DFT results

r2SCAN+rVV10 gives tetragonal Nb10MnRe [I4/mmm] a density of states within about 0.4 eV of the Fermi energy of 0.911 states/eV per atom. BEEF-vdW predicts that NiPt3Al8 [Pm-3m] has a density of states within about 0.4 eV of the Fermi energy of 0.414 states/eV per atom, a shear modulus (VRH average) of 39.63 GPa, a Young's modulus (Voigt–Reuss–Hill average) of 107.2 GPa, a frequency of the highest optical mode at Γ in the computed cell of 321.0 cm^-1, a mixing energy relative to PtAl2 and NiAl2 in the Fm-3m structure of 2.880 meV per atom and a Voigt-Reuss-Hill Poisson ratio ν_VRH of 0.352. LDA gives CsCl-type LaTl [Pm-3m] a density of states within about 0.4 eV of the Fermi energy of 0.958 states/eV per atom. GGA-PBEsol predicts that cubic HfCu4Zn [F-43m] has a density of states within about 0.4 eV of the Fermi energy of 0.275 states/eV per atom, a shear modulus (VRH average) of 72.13 GPa, a Young's modulus (Voigt–Reuss–Hill average) of 187.6 GPa, an elastic constant C11 of 229.3 GPa, an elastic constant C12 of 120.7 GPa and an elastic constant C44 of 87.19 GPa. HSE gives tetragonal TaNbRh4Al6 [I4/mmm] a density of states within about 0.4 eV of the Fermi energy of 0.275 states/eV per atom. GGA-PBEsol predicts that Sr4Sc4In3Ga [I4mm] has a density of states within about 0.4 eV of the Fermi energy of 0.778 states/eV per atom. SCAN+rVV10 predicts that Pr2Co3CuB4 [C222] has a density of states within about 0.4 eV of the Fermi energy of 0.608 states/eV per atom, a spin polarization near the Fermi level of 42.72 % and a maximum local spin moment of 1.960 μB. LDA gives tetragonal FeRuSi2 [P4/mmm] (remark: doubtful: the average over energy may be far from the value at the Fermi level itself, and can even change the other way) a density of states within about 0.4 eV of the Fermi energy of 0.299 states/eV per atom. GGA-PBEsol gives Zr4V2CN5 [P3m1] a density of states within about 0.4 eV of the Fermi energy of 0.435 states/eV per atom, a shear modulus (VRH average) of 135.7 GPa, a Young's modulus (Voigt–Reuss–Hill average) of 348.0 GPa, an elastic constant C11 of 469.4 GPa, an elastic constant C12 of 157.7 GPa and an elastic constant C13 of 146.5 GPa. HSE gives orthorhombic CoMnB [Fmmm] a density of states within about 0.4 eV of the Fermi energy of 0.189 states/eV per atom, a spin polarization near the Fermi level of -0.05 % and a maximum local spin moment of 3.521 μB. GGA-PBEsol predicts that monoclinic VMoSi2Ge2 [Cm] has a density of states within about 0.4 eV of the Fermi energy of 0.352 states/eV per atom, a shear modulus (VRH average) of 144.7 GPa, a Young's modulus (Voigt–Reuss–Hill average) of 342.7 GPa, a frequency of the highest optical mode at Γ in the computed cell of 355.4 cm^-1, a mixing energy relative to VMoSi4 and VMoGe4 in the C2/m structure of 26.67 meV per atom and a Voigt-Reuss-Hill Poisson ratio ν_VRH of 0.184. LDA predicts that trigonal ordered PtSe1.2Te0.8 [P3m1] (+1.5% [11-20] uniaxial strain) has a density of states within about 0.4 eV of the Fermi energy of 0.347 states/eV per atom. r²SCAN gives Pt2SiGe [Pmc21] a density of states within about 0.4 eV of the Fermi energy of 0.238 states/eV per atom, a frequency of the highest optical mode at Γ in the computed cell of 388.5 cm^-1 and a mixing energy relative to PtSi and PtGe in the Pnma structure of 14.63 meV per atom. HSE12s predicts that hexagonal Hf3N [P6322] has a density of states within about 0.4 eV of the Fermi energy of 0.307 states/eV per atom. OFR2 gives orthorhombic ZrTi7C2N2 [Imm2] a density of states within about 0.4 eV of the Fermi energy of 0.579 states/eV per atom and a mixing energy relative to Zr4CN and Ti4CN in the Cmmm structure of 23.19 meV per atom. HSE03 gives monoclinic Mn3PdPt2Ni6 [C2/m] a density of states within about 0.4 eV of the Fermi energy of 0.336 states/eV per atom, a spin polarization near the Fermi level of -35.61 %, a maximum local spin moment of 4.266 μB and a mixing energy relative to MnPtNi2 and MnPdNi2 in the P4/mmm structure of -3.584 meV per atom.